First-principles data

Compound; Symmetry; Theory; Result
intermetallic Sc3Pt4In; Pmma, #51; r2SCAN; total DOS at the Fermi energy calculated with SOC 0.43 per eV per atom
LiAuI3; P-1; r2SCAN+rVV10; "electric field gradient Vzz at Li -0.023 ×10²¹ V/m²; ηQ(Li) 0.62; abs(CQ) for Li 0.022 MHz; highest zero-field quadrupole resonance frequency of the Li nuclei 0.012 MHz"
intermetallic Hf2Rh5Sn; Pbam, #55; r2SCAN; "N_5d(EF) of Hf in states/(eV·Hf atom) 0.13; N_4d(EF) of Rh in states/(eV·Rh atom) 0.57; N_5s(EF) of Sn in states/(eV·Sn atom) 0.014; N_5p(EF) of Sn in states/(eV·Sn atom) 0.12"
Pd3Au3Al2; P-62m; r2SCAN; "absorption cross section per particle volume (C_abs/V) for a small sphere immersed in water, 400 to 700 nm 25 μm²/μm³; absorption cross section per particle volume (C_abs/V) for a small sphere immersed in water, 700 to 1350 nm 4.8 μm²/μm³"
As1 Br3 K1; C2/m, #12; HSE06; computed E_gap 3.3 eV
Ag2FeScO4; P-3m1; r2SCAN+U; CBM effective mass 9.80 mₑ
iron cobalt tin nitride (FeCo2SnN); P4/mmm, #123; r2SCAN; "avg. Bader charge (Fe) 0.63 e; avg. Bader charge (Co) 0.26 e; avg. Bader charge (Sn) 0.24 e; avg. Bader charge (N) -1.37 e"
Tl3LaY2Se6; C2/m; r2SCAN+rVV10; "electron mass parallel to the a-axis 0.61 mₑ; electron effective mass along b 0.92 mₑ; effective electron mass along c* 2.8 mₑ"
NaMnCrCl6; P-31c; r2SCAN+U; formation energy -1.6 eV per atom
C26H22Br2N2O4; P-1, #2; r2SCAN+rVV10; E(VB) − E(VB−1) 0.24 eV
lanthanum iron silicide (LaFe2Si); R3m, #160; r2SCAN; "dNN(Fe–Fe) 2.38 Å; shortest Fe–Si distance 2.40 Å; shortest La–Si distance 3.06 Å"
C16H28N2NiO10S4; P-1, #2; r2SCAN+rVV10; computed E_gap 1.0 eV
titanium cobalt silicide (TiCoSi); P-62m, #189; r2SCAN; "absorption cross section per particle volume (C_abs/V) for a small sphere immersed in water, 400 to 700 nm 8.6 μm²/μm³; absorption cross section per particle volume (C_abs/V) for a small sphere immersed in water, 700 to 1350 nm 2.4 μm²/μm³"
cobalt gallium boride (Co10GaB3); Fm-3m, #225; r2SCAN; "shortest Co–B distance 2.02 Å; shortest Co–Ga distance 2.36 Å"
intermetallic MgHf2Au6; C2/m, #12; r2SCAN; "interband contribution to ε2 at 0.5 eV 37; interband contribution to ε2 at 0.75 eV 31; interband contribution to ε2 at 1 eV 25; interband contribution to ε2 at 1.25 eV 21; interband contribution to ε2 at 1.5 eV 20; interband contribution to ε2 at 2 eV 16"
thallium scandium indium oxide (Tl2ScInO6); R3, #146; r2SCAN; formation energy -1.8 eV per atom
intermetallic Ba2PdGa3Al4; P-4m2, #115; r2SCAN; "N_5d(EF) of Ba in states/(eV·Ba atom) 0.57; N_4d(EF) of Pd in states/(eV·Pd atom) 0.26; N_4s(EF) of Ga in states/(eV·Ga atom) 0.031; N_4p(EF) of Ga in states/(eV·Ga atom) 0.28; N_3p(EF) of Al in states/(eV·Al atom) 0.43"
Rb3BiCl6; P21/c; r2SCAN+rVV10; E(VB) − E(VB−1) 0.00 eV
Hf3ZnAl3; C2/m; r2SCAN; avg. Im ε_inter for λ from 800 to 2500 nm 25
rubidium manganese selenide (RbMn5Se8); C2/m, #12; r2SCAN; density of states at the Fermi energy 0.45 per eV per atom
lanthanum gold arsenide (LaAu2As2); Cmcm, #63; r2SCAN; "450 nm reflectance 49 %; 550 nm reflectance 49 %; 633 nm reflectance 53 %; 650 nm reflectance 52 %"
intermetallic Sc2MnAl3; P6_3/mmc, #194; r2SCAN; "spectral width of the indefinite-permittivity range 0.00 eV; avg. Im ε_inter for λ from 800 to 2500 nm 36"
Fe2Pt3Cu2; Cmmm; r2SCAN; "N_3d(EF) of Fe in states/(eV·Fe atom) 0.83; N_5d(EF) of Pt in states/(eV·Pt atom) 0.31; N_3d(EF) of Cu in states/(eV·Cu atom) 0.16"
CaNi4P2; P42/mnm; r2SCAN; "avg. Bader charge (Ca) 1.35 e; avg. Bader charge (Ni) 0.02 e; avg. Bader charge (P) -0.72 e"